First-principles data

Crystal  Space group  Case  Method  Electron work function [eV]
HoMgIn  P-62m  (10-10) surface, ending in Mg over HoMgIn  r²SCAN  3.48